Crystal	Case	Method	Remark	Result
gaseous VCl3(NMe2)	-	ωB97M-V//PBE0-D3(BJ)	-	ground-state spin multiplicity 2
pair of neutral Rh and W atoms in vacuum	lowest electronic state found, head-on collision, by centre-of-mass energy	scalar-relativistic MP2	not checked against measurements	distance of closest approach (at 1000 eV) 0.720 Å; distance of closest approach (at 3000 eV) 0.531 Å
acid dissociation C6H10NO6⁺ ⇌ C6H9NO6 + H⁺ in water	ligand, in any protonation state: nitrilotriacetate	LC-ωPBE-D3(BJ)/SMD//B3LYP-D4 with no outer waters and a literature proton hydration energy	the same calculation in ωB97M-V/SMD missed its lab check; the method's mean absolute error on like measurements is 3.8 log units	pKa at 25 °C 2.1
wurtzite Ga0.75Sc0.25N with O on 6.25% of the anion sites and compensating vacancies on 2.08% of the cation sites	stress-free, one quasi-random Ga35Sc12N45O3 cell	HSE	not checked against measurements	longitudinal sound speed along c at open circuit 7.24 km/s